Simulation summary

With LAK on r2SCAN geometries, we obtain for an In atom (bonded to 5 O; to 6 O without the defect; 3.61 Å from the defect) at interstitial H (charge -1; as a hydroxyl; nearest metals Ga at 2.5 Å, In at 2.7 Å, Ga at 2.8 Å, In at 3.0 Å and Zn at 3.1 Å) in amorphous In-Ga-Zn oxide (In:Ga:Zn = 1:1:2) (remark: such values missed their lab check, which had only other elements; a learned potential made the glass; the structure isn't a minimum in HSE06; metals trap two of the electrons, and in HSE06 such forms are almost never as stable as charge +1; includes a lasting rearrangement of the glass) a quadrupole coupling C_Q of ¹¹⁵In of 263 MHz.